Crystal	Space group	Method	Remark	ΔEf [eV/atom]
Ti2PdN	P63/mmc	vdW-DF-cx	doubtful: it includes the strain energy of another functional's geometry	-1.4
Ta4Nb3W	P4/mmm	hybrid DFT (HSE06)	doubtful: it includes the strain energy of another functional's geometry	0.0
NaSnBr3	Cmc21	DFT (LDA)	-	-1.3
GeSn3Te3Se	Amm2	WC	doubtful: it includes the strain energy of another functional's geometry	-0.2
In12 Mn1	Im-3	DFT (PBEsol)	-	0.1
Al2 Hf1 Ti3	P-3m1	DFT (LDA)	doubtful: it includes the strain energy of another functional's geometry	-0.3
As2 Cu1 La1	R-3m	optB88-vdW	doubtful: it includes the strain energy of another functional's geometry	-0.5
P1 S3 Zn1	R-3	r2SCAN+rVV10	-	-0.6
C1 N1 Nb3 Ta1	Cm	DFT (PBEsol)	-	-0.7
Cd2Hg2ZnS5	Imm2	PET-OMat-S (machine-learned potential)	-	-0.5
Bi3 Cl4 Sc1 Se4	Cm	mBEEF	doubtful: it includes the strain energy of another functional's geometry	-1.0
Au1 Cu3 Ni2	P4/mmm	DFT (PBEsol)	-	0.0
Ba1 Bi1 O6 Pb1 Ta1	Cm	DFT (PBEsol)	-	-2.2
Cd1 La2 Y1	P4/mmm	DFT (r2SCAN)	-	-0.1
Ba1 O8 Pb1 W2	I-4m2	r2SCAN+rVV10	-	-2.4
Bi1 Ga1 Se1 Te2	R-3m	rVV10	-	-0.2